Formula, Symmetry, System, Functional, Remark, Result
SiGe₂N₄, Imma, -, LDA, -, volume per atom 9.1 Å^3/atom
ordered Ga₀.₅Al₀.₅P₀.₂₅As₀.₇₅, P1, "neutral As-site vacancy (VAs) (site 3 of 3), 32-atom supercell", r²SCAN, -, highest spin magnetic moment among all atomic sites 0.092 μB
ordered Hf₀.₅Zr₀.₅SiO₄, I4̄m2, "neutral Si-site vacancy (VSi) (site 1 of 2), 36-atom cell, chemical potentials of the pure elements", PBE, -, defect formation energy 14.77 eV
SrPd₂P₂, I4/mmm, "(100) slab, d_slab = 4.2 Å", PBEsol, -, work function 3.59 eV
PtNiSi, F4̄3m, "(110) slab, d_slab = 3.9 Å", PBEsol, -, average nearest-neighbor distance 2.349 angstrom; slab thickness between the outermost nuclei 2.005 angstrom; minimum nearest-neighbour distance 2.339 angstrom
Hf₂Ti₆C₅, R3̄m, -, revTPSS, doubtful: it includes the strain energy of another functional's geometry, ΔE_f -0.86 eV atom⁻¹
Mo2S3Te, -, sheet, PBEsol, -, electron band mass 0.76 m_e
HfPt₂S₆, P3̄1m, -, r²SCAN+D3(BJ), -, calculated band gap 1.25 eV